With r2SCAN+rVV10, we obtain for ordered BiI0.5Br0.5 (#12) a net magnetic moment of 0.00 μB per atom. Calculations on Na4CdAs2 (#166) with r2SCAN+rVV10 yield a net magnetic moment of 0.00 μB per atom.